Computed values

At the HSE06 level, a vacant As site near the interface of Al2O3 with As-terminated In0.5Ga0.5As(001) (interface 1, upper (001) surface of In0.5Ga0.5As, As-terminated, adjoining Al2O3: site 3.8 Å within In0.5Ga0.5As, bonded to 2 Ga + 2 In) (remark: one site in one model; a metastable level; this method missed its lab check) shows a +3/+2 trap level above the In0.5Ga0.5As valence band edge of 0.14 eV, a thermodynamic transition level (+3/+2), energy below the conduction band edge of In0.5Ga0.5As of 0.38 eV, a (+3/+2) charge transition level above the VBM of amorphous Al2O3 of 4.20 eV and an E_c − E(+3/+2), amorphous Al2O3 of 1.24 eV.

At the TASK level, phosphorus vacancy near the heterointerface of pseudomorphic In0.5Ga0.5As grown on InP(001) (2.3 Å deep in InP, measured from interface 1, 4-fold coordinated by In) (remark: one site in one model; the same calculation in HSE06 missed its lab check) shows a +1/-1 trap level above the In0.5Ga0.5As valence band edge of 0.46 eV.